Calculated properties

We ran PET-MAD-S 1.6 (machine-learned potential) on trigonal Cd2ZnS2Se (P3m1, no. 156) and found that its lowest optical phonon at the zone centre (negative if imaginary) is 34.43 cm⁻¹.
When orthorhombic Pb2PdO3 (Immm, no. 71) is calculated with MACE-MPA-0 (machine-learned potential), the lowest optical phonon at the zone centre (negative if imaginary) is -123.7 cm⁻¹.
We ran HSE06 hybrid DFT on tetragonal GaAsS4 (I-4, no. 82) and found that its lowest optical phonon at the zone centre (negative if imaginary) is 88.33 cm⁻¹.
We ran MACE-MPA-0 (machine-learned potential) on Ca2Mo2NO5 (P4/mmm) and found that its lowest optical phonon at the zone centre (negative if imaginary) is -111.1 cm⁻¹.
We ran HSE06 hybrid DFT on rhombohedral WPd2Au (R-3m, no. 166) and found that its lowest optical phonon at the zone centre (negative if imaginary) is 48.30 cm⁻¹.
We ran GGA-PBEsol on NaLiNb2Te4 (P-3m1) and found that its lowest optical phonon at the zone centre (negative if imaginary) is 32.84 cm⁻¹.
We ran GGA-PBEsol on cubic CrCu7 (Fm-3m, no. 225) and found that its lowest optical phonon at the zone centre (negative if imaginary) is 112.3 cm⁻¹.
When trigonal SrGaSiH (P3m1, no. 156) (+1.2% biaxial strain parallel to (10-10)) is calculated with r2SCAN meta-GGA, the lowest optical phonon at the zone centre (negative if imaginary) is 122.3 cm⁻¹.
We ran PET-OMat-S (machine-learned potential) on Mn2Au5Si (Pbam) and found that its lowest optical phonon at the zone centre (negative if imaginary) is 25.59 cm⁻¹.
We ran PET-OMat-S (machine-learned potential) on orthorhombic Ca8Zn6CdGa (Cmmm, no. 65) and found that its lowest optical phonon at the zone centre (negative if imaginary) is 50.73 cm⁻¹.
When triclinic C6H16Al2Cl4N2 (P-1, no. 2) (1 GPa) is calculated with rVV10, the lowest optical phonon at the zone centre (negative if imaginary) is 55.94 cm⁻¹.
When hexagonal SrPtO3 (P63/mmc, no. 194) is calculated with GGA-PBEsol, the lowest optical phonon at the zone centre (negative if imaginary) is -67.54 cm⁻¹, the mean electronic relative permittivity is 5.210 and the long-wavelength refractive index (mean over directions) is 2.282.